| crystal | symmetry | theory | remark | bulk modulus B [GPa] |
|---|---|---|---|---|
| Au₂Cr₃Pt₃ | No. 65 | DFT-r2SCAN | not the ground state | 173 |
| As₂Ga₂In₃PSb₂ | No. 5 | PET-OMat-S (machine-learned potential) | - | 47 |
| GaInLi₂S₄ | No. 82 | DFT-PBEsol | - | 43 |
| C₄GaTi₈ | No. 87 | DFT-PBEsol | - | 153 |